DFT results

compound  space group  system  method  remark  result
barium hexafluoroplumbate(IV)  R-3, no. 148  +4.5% [1-100]/[0001] shear strain  HSE12s  -  calculated VBM–CBM gap 5.75 eV
AuAg₄In  P2/m, no. 10  -  DFT-r2SCAN  -  theoretical density 11.41 g/cm³; average nearest-neighbor distance ⟨dNN⟩ 2.896 Å; mean nearest-neighbour (NN) distance of indium for a coordination number of 12 2.962 Å
SnHg₂ZnS₄  I-42m, no. 121  -  DFT-HSE06  -  calculated Eg^dir 2.170 eV
Cu₄Hg₂SiGeS₈  Pm, no. 6  uniaxial strain ∥ [100]: -1%  DFT-HSE06  without LO-TO splitting  highest optical phonon frequency at Γ 518 cm^-1
Ba2AlNbO6  Fm-3m  +2.4% uniaxial strain along [111], other dimensions held  DFT-PBEsol  -  elastic strain energy 7.382 meV/atom; applied uniaxial stress (σ > 0 for tension) 7.709 GPa
Ir₂PtCuAl₄  C222, no. 21  -  vdW-DF3-opt1  -  E_f -0.79 eV/atom
Rb2SrCd2S4  C2/m  -2% biaxial strain in the (001) plane  DFT-PBEsol  -  atomic volume 27.1 Å3/atom
Sn₂SiGe₂  R3m, no. 160  at p = 4 GPa  DFT-HSE06  -  atomic volume 25.4 Å3/atom